{"formula": "NbSbS3", "sg": "Pnma", "xc": "optB86b-vdW", "ρ_calc [g/cm³]": 4.95, "decomposition energy (negative if stable) [meV per atom]": 53, "electronic density of states at the Fermi level N(E_F) [per eV per atom]": 0.36}
{"formula": "cubic LiAl4BO8", "sg": "F-43m", "xc": "r2SCAN", "ρ_calc [g/cm³]": 3.67, "E_coh [eV atom⁻¹]": 6.04}
{"formula": "tetragonal K2SnI6", "sg": "I4/m", "xc": "r²SCAN+rVV10", "ρ_calc [g/cm³]": 4.38, "decomposition energy (negative if stable) [meV per atom]": 12, "E_coh [eV atom⁻¹]": 2.53}
{"formula": "cubic calcium chloride", "sg": "Fm-3m", "xc": "r2SCAN", "ρ_calc [g/cm³]": 2.45, "decomposition energy (negative if stable) [meV per atom]": 44, "E_coh [eV atom⁻¹]": 4.25, "expt.": "CaCl2 (C35, Pnnm): density 2.152 g/cm³; CaCl2 (Pnnm): cohesive energy 1217.4 kJ/mol (298.15 K, enthalpy of atomisation at 298 K)"}
{"formula": "tetragonal Cr5Co11Ga8", "sg": "P-42m", "xc": "r2SCAN", "ρ_calc [g/cm³]": 8.60, "decomposition energy (negative if stable) [meV per atom]": 41, "E_coh [eV atom⁻¹]": 3.92, "electronic density of states at the Fermi level N(E_F) [per eV per atom]": 0.44}
{"formula": "monoclinic In2Ge3N4", "sg": "P21/m", "xc": "r2SCAN", "ρ_calc [g/cm³]": 5.77, "decomposition energy (negative if stable) [meV per atom]": 134, "E_coh [eV atom⁻¹]": 3.95, "electronic density of states at the Fermi level N(E_F) [per eV per atom]": 0.09}
{"formula": "orthorhombic Zr2Ge3", "sg": "Pmmn", "xc": "r2SCAN", "ρ_calc [g/cm³]": 7.18, "decomposition energy (negative if stable) [meV per atom]": 8, "E_coh [eV atom⁻¹]": 5.32, "electronic density of states at the Fermi level N(E_F) [per eV per atom]": 0.30}
{"formula": "orthorhombic LaFe2SbO6", "sg": "Cmc21", "xc": "r²SCAN+U", "ρ_calc [g/cm³]": 6.30, "decomposition energy (negative if stable) [meV per atom]": 85}
{"formula": "CoAlB", "sg": "Cmcm", "xc": "r2SCAN", "ρ_calc [g/cm³]": 5.32, "decomposition energy (negative if stable) [meV per atom]": 187, "E_coh [eV atom⁻¹]": 5.01, "electronic density of states at the Fermi level N(E_F) [per eV per atom]": 0.35}
{"formula": "SrScRhS4", "sg": "R3m", "xc": "r2SCAN", "ρ_calc [g/cm³]": 4.09, "decomposition energy (negative if stable) [meV per atom]": 200, "E_coh [eV atom⁻¹]": 4.83}
{"formula": "orthorhombic ErMnSi", "sg": "Pnma", "xc": "r2SCAN", "ρ_calc [g/cm³]": 7.49, "decomposition energy (negative if stable) [meV per atom]": -8, "electronic density of states at the Fermi level N(E_F) [per eV per atom]": 0.76}
{"formula": "triclinic ScNbO3", "sg": "P1", "xc": "r2SCAN", "ρ_calc [g/cm³]": 5.34, "decomposition energy (negative if stable) [meV per atom]": 0}